DFT results

Nb2AlC MAX phase (P63/mmc) by phonons alone in r²SCAN, at 300 K → electronic mean free path ℓ at room temperature calculated with r²SCAN 8.8 nm
Cs$_3$CuGe$_4$ (Pmmn, no. 59), temperature: 300 by r²SCAN → four-phonon scattering fraction for heat-carrying modes at room temperature from the Boltzmann transport equation with r2SCAN 18 %, phonon mean-free-path at a normalised accumulated thermal conductivity of 0.5 at room temperature (Peierls–Boltzmann equation, r²SCAN) 5.6 nm
PdAlSi (F$\bar{4}$3m, no. 216) by PBE → total magnetic moment per atom 0.00 Bohr magnetons per atom
BaBeSiO4 (Cm) by r²SCAN → maximum thickness-mode coupling k_t² for longitudinal bulk acoustic waves 3.5 %, maximum longitudinal piezoelectric stress coefficient 0.76 C m⁻², hydrostatic piezoelectric strain constant 3.3 pC/N
Li14Cd4O9 (C2/m) by a calculation of effective masses (r²SCAN on HSE06's structure, without spin-orbit coupling) → larger of the average electron and hole effective masses in r2SCAN 0.73 m_0
Nb$_2$Ga$_7$C (R$\bar{3}$m, no. 166) by r²SCAN → density ρ 6.94 g/cm^3, formation energy with respect to competing phases 132 meV per atom, E$_{coh}$ per atom 4.18 eV/atom, total density of states (TDOS) at E$_F$ 0.33 per eV per atom
RuOsBeO (Pmc2$_1$, no. 26) by r²SCAN → E$_f$ -1.39 eV/atom
BaPd (Fm-3m) by r²SCAN → E$_f$ -0.46 eV/atom
KCrHfS4 (P2/m) by r²SCAN → theoretical band gap 1.67 eV
Ta$_2$CrB$_6$ (P6/mmm, no. 191) by PBEsol → density ρ 10.27 g/cm^3, total density of states (TDOS) at E$_F$ 0.30 per eV per atom
ArZrCl$_3$ (P6$_3$/mmc, no. 194) by r²SCAN+rVV10 → volume 27.9 Å^3/atom
Li$_2$Pd (I4/mmm, no. 139) by PBEsol → total magnetic moment per atom 0.00 Bohr magnetons per atom
Cd$_2$SbI (I$\bar{4}$2d, no. 122), carriers: electrons by full matrix elements in PBEsol, on HSE06's bands → electron mobility μ$_e$ (full matrix elements) 730 cm² V⁻¹ s⁻¹
CsCuF$_6$ (R$\bar{3}$, no. 148) by r²SCAN+rVV10 → density ρ 4.15 g/cm^3, formation energy with respect to competing phases 29 meV per atom, E$_{coh}$ per atom 2.96 eV/atom
IrSbS (P21/c) by r²SCAN → total magnetic moment per atom 0.00 Bohr magnetons per atom
Bi$_2$Sb$_2$Te$_3$ (R$\bar{3}$m, no. 166), temperature: 300 by r²SCAN → Seebeck coefficient at zero doping and T = 300 K supported by both carrier scattering models 2 μV/K